Simulation summary

r²SCAN run on C-type O3Sc2, Pt at an interstitial site (Pt_i) (remark: the guest may have taken a host atom's site) finished: nearest-neighbor Pt-O distance (charge state -2) = 2.29 Å
r2SCAN+rVV10 run on a shorted capacitor of wurtzite AlN (0001) between Pt(111) electrodes, 8 cation planes thick, fcc Pt strained to fit the film, abrupt single-domain model, with 1 N added for each outermost cation at its top interface, polarized toward the top interface, at the interface that the polarization points toward (remark: not checked against measurements; an electrode reconstructed) finished: distance between the film's outermost cation plane and the first electrode plane = 3.37 Å, electrode rumpling (first atomic layer) = 0.24 Å, net charge of the nearer electrode half by Bader partitioning, normalised to interface area = 3.24 e/nm², avg. Bader charge, outermost film N = -1.61 e, Δz_max of the film's N beyond its outermost cations = 2.07 Å
transition-state theory on RPBE//r2SCAN+rVV10 run on clean Ir(111), reaction NH2* → NH* + H* (ligand's decomposition on a metal; following NH3 → NH2* + H), 1.02 nm² surface cell (remark: not checked against measurements) finished: log10 of the rate coefficient for crossing the barrier, in s⁻¹, at 100 °C = -0.7, log10 of the rate coefficient for crossing the barrier, in s⁻¹, at 200 °C = 2.3, log10 of the rate coefficient for crossing the barrier, in s⁻¹, at 300 °C = 4.2, log10 of the rate coefficient for crossing the barrier, in s⁻¹, at 400 °C = 5.6
r2SCAN+rVV10 run on initially bare 4H-SiC(11-20) after adsorption of 11.2 Cl per nm², 1.07 nm² surface cell (remark: a rebuilt layer, which a real surface needn't reach; from a provisional projection) finished: mean ICOHP for Cl-Si pairs where the added Cl binds to 1 Si = -7.59 eV, mean Cl-Si bond order (ICOBI) for added Cl bonded to 1 Si = 0.88
HSE06 run on alpha-Al2O3 (R-3c), Pt at an interstitial site (Pt_i), charge +1, spin 1/2, about C1 symmetry, nucleus: O with 3 Al at 1.84 to 2.06 Å and 1 Pt at 2.05 Å, 2.05 Å from the atom with the most spin finished: isotropic hyperfine parameter a for ¹⁷O = -41.6 MHz, A_dip(¹⁷O) (A∥ = A_iso + 2A_dip) = -16.5 MHz, ¹⁷O quadrupole coupling constant = -3.29 MHz, η_EFG = 0.64, spin-up minus spin-down electron count in the atom's Voronoi cell = 0.093 electrons, s-orbital spin population in the atom's PAW sphere = 0.005 electrons
optB88-vdW//rev-vdW-DF2 run on reaction CN* → C* + N* on Al/Co-terminated CoAl(110) precovered with 4.4 N per nm², surface cell area 0.91 nm² (remark: the same calculation in rev-vdW-DF2 missed its lab check on clean surfaces' barriers; the surface itself rearranges) finished: activation barrier relative to the adsorbed reactant = 1.98 eV, ΔΔE_TS (covered − clean, each vs. gas phase) = 0.27 eV
r2SCAN+rVV10//rev-vdW-DF2 run on elementary step SiH2Cl2* → SiHCl2* + H* on CoSi(100) (Co/Si termination) precovered with 1.9 cyclopentadienyl (Cp) per nm², surface cell area 1.56 nm² (remark: the same calculation in rev-vdW-DF2 missed its lab check on clean surfaces' barriers; the slab's lower magnetic state isn't used) finished: activation barrier relative to the adsorbed reactant = 0.29 eV, activation energy of the reverse reaction from the separately adsorbed products = 0.37 eV, apparent activation energy relative to the gas-phase reactant = -1.78 eV
r2SCAN-D4//ωB97X-D3(BJ) run on reaction of BCl(NH2)2 with NH3 to form B(NH2)3 and HCl in the gas phase finished: ΔH_rxn at 298 K = 18.9 kJ mol⁻¹
rev-vdW-DF2 run on saddle-point configuration for an inward H hop at the Si-terminated ZrSi2(021) surface, axes c < a < b, 1.6 H atoms/nm², between its most stable site on the surface and that up to 2.58 Å deep finished: H vibrational frequency (lower of two transverse modes, frozen lattice) = 1246 1/cm, frequency ν of the stiffer of the two H vibrations perpendicular to the diffusion path, host held fixed = 1421 1/cm
r²SCAN run on W diffusion along the bcc-Mo Σ13 (431)[-111] symmetrical tilt grain boundary (remark: this method missed its lab check) finished: E_m(W_Mo–V_Mo) along [-111] = 1.17 eV, E_m(W_Mo–V_Mo) along [2-57] = 1.17 eV, W interstitial(cy) migration barrier along [-111] = 1.29 eV, W interstitial(cy) migration barrier along [2-57] = 1.29 eV
RPBE//rev-vdW-DF2 run on N2H4* → NH2NH* + H* on Ru(0001) precovered with 5.9 C2H5/nm², lateral cell area: 1.02 nm² (remark: any barrier to entering the layer is left out) finished: apparent activation energy relative to the gas-phase reactant = 1.30 eV
r²SCAN run on O2Zr (P4_2/nmc), tetragonal phase, tensile loading in the [100] direction, all other stress components relaxed (remark: this method missed its lab check; the functionals may not fail in the same way; in r2SCAN an instability sets in before the peak) finished: ideal tensile strength σ_ideal at the first Cauchy stress maximum = 28.0 GPa, ideal strength normalized by Young's modulus = 0.119
HSE06 run on O vacancy with extra H near the In-terminated InAs(001)/Al2O3 interface, 0.4 Å into the amorphous Al2O3 from interface 1, the upper cation-terminated (001) face of InAs against Al2O3 (remark: one site in one model; one charge is only metastable; this method missed its lab check) finished: defect transition level (0/-1) above E_V of InAs = 1.04 eV
r2SCAN+rVV10 run on antipolar Pbca Hf0.5Zr0.5O2 (001) slab in vacuum (6 cation layers), indexed with a 10.0 × 5.2 × 5.1 Å unit cell, Hf and Zr alternating plane by plane, unpassivated faces, 2 Y at Hf sites plus 1 vacant O site per 53 Å² cell, dopants in the outermost cation layer (remark: not checked against measurements; includes a lasting rearrangement of the host; the k-mesh can miss a band edge) finished: ionization energy of the surface near the dopants = 6.85 eV, E_vac − E_VBM at the far surface = 6.96 eV, E_EA at the dopant-side face = 2.99 eV, EA (far face) = 3.10 eV, calculated bandgap energy (counting any surface states) = 3.87 eV
HSE06 on r2SCAN geometries run on amorphous In-Zn-O with In:Zn = 2:1, Zn atom (bonded to 4 O; 3.72 Å from the defect) at interstitial H (charge -1; as a hydroxyl; nearest metals Zn at 2.4 Å, In at 2.8 Å, In at 2.9 Å, In at 3.0 Å and In at 3.1 Å) (remark: such values missed their lab check; a learned potential made the glass; metals trap two of the electrons, and in HSE06 such forms are almost never as stable as charge +1) finished: ⁶⁷Zn quadrupole coupling C_Q (eQV_zz/h) = 16.9 MHz
RPBE//rev-vdW-DF2 run on WCl6 adsorbed on Si-terminated tetragonal WSi2(112) precovered with 4.8 I per nm², 1.24 nm² cell (remark: the same calculation in rev-vdW-DF2 missed its lab check on clean surfaces; the layer rearranges into a higher form than its reference, and a lower one may exist) finished: chemisorption or physisorption energy (negative if bound) = 0.86 eV
r2SCAN+rVV10 run on fluorinated wurtzite-phase ZnO(10-10) carrying 11.9 F/nm², surface Zn atom (bonded to O and 2 F, and to O of the adsorbate; 0.3 Å below the adsorbate-free surface's top heavy atom) beside intact adsorbed acetylacetone (enol), 0.75 nm⁻² coverage (remark: the surface is metastable, as it has a lower form; at best metastable, as a reacted form is lower; a bond of the surface opens) finished: Zn–O bond length = 1.88 Å, minimum bond distance r_min(Zn–F) = 1.91 Å, maximum Zn–F bond length = 1.98 Å, Zn–O bond length to the adsorbate = 2.00 Å
DD-PBE0 on HSE06 geometries run on GaN, complex of substitutional O on the N site and substitutional Mn on the Ga site (O_N–Mn_Ga), charge 0, spin 5/2, about Cs symmetry, nucleus: Ga with 4 N at 1.90 to 1.96 Å, 3.2 Å from the atom with the most spin (remark: the isotropic part lacks core polarization) finished: Fermi contact term for ⁶⁹Ga = 8.99 MHz, anisotropic part (A∥ − a_iso)/2 of the ⁶⁹Ga hyperfine interaction = 0.70 MHz
HSE06-D3(BJ)//r2SCAN+rVV10 run on bulk LaF3 (P-3c1), etch reaction LaF3(s) + 3 iPrOH(g) → La(OiPr)3(g) + 3 HF(g) (remark: only r2SCAN+rVV10 has a lab check's verdict) finished: overall reaction energy per atom removed = 6.17 eV
r2SCAN+rVV10 run on uncharged 180° domain wall in a CuInP2S6-type monolayer of CuInP2Se6, at +2% biaxial strain, started between two rows of mobile ions, two walls per 2 cells (remark: not checked against measurements; the wall may be at a saddle, and functionals differ widely) finished: domain wall formation energy (< 0 when stripe domains are lower in energy) = -5.95 meV/Å, maximum polar displacement between domain walls normalized to the single-domain value = 1.02
r2SCAN+rVV10 run on α-cristobalite SiO2(101) surface with 4.9 single silanol groups per nm², band of the Hf-O stretch of OH bonded to Hf (one mode per cell) at the reacting site after the step Hf-O-H* + AlMe3 → Hf-O-AlMe2* + CH4 (earlier: HfCl4 binds at O-H and loses Cl as HCl, then H2O replaces the grafted group's Cl with OH, releasing HCl (three times)), cell area 1.6 nm² (remark: the product may have lower forms; less sure, as it couples to atoms that were held) finished: portion of the band attributable to the stated motion = 32 %
rev-vdW-DF2 run on a bilayer of WSSe (S-W-Se from the bottom) on WSSe (Se-W-S from the bottom) in AbA BcB stacking, under a vertical pressure of 2 GPa, sites lettered from the bottom, anions in capitals (remark: not checked against measurements; sensitive to the choice of valence shells) finished: interlayer distance between facing atomic planes = 2.814 Å
r2SCAN+rVV10 run on SiOₓ glass (x = 1.5, simulated as Si44O66), reaction Si-O + H2 → Si-H + H-O of one molecule with one Si-O bond, in the final state of the reaction at Si in 4-fold O coordination, cleaving a typical 1.6 Å bond to O that linked 2 Si at an angle of 156° (remark: the glass is a bond-switching model; the attacked bond doesn't fully break) finished: Si–O distance (attacked atom to leaving atom) = 2.00 Å, Si–H distance (attacked atom to the molecule's attacking atom) = 1.48 Å, distance between the molecule's attacking and transferred hydrogen atoms = 3.11 Å, d(O_leaving–H_transferred) = 0.99 Å
HSE06 on r2SCAN geometries run on amorphous In-Ga-Zn oxide (In:Ga:Zn = 2:1:3), O atom (bonded to 2 In, 1 Ga and 1 Zn; to 2 In, 1 Ga and 2 Zn without the defect; 3.42 Å from the defect) at interstitial H (charge -1; as H on metal; nearest metals Zn at 1.6 Å, In at 1.9 Å, Zn at 2.4 Å, Zn at 2.5 Å and Ga at 2.9 Å) (remark: such values missed their lab check; a learned potential made the glass; usually not the lowest form at this charge) finished: oxygen-17 quadrupolar coupling C_Q = 2.59 MHz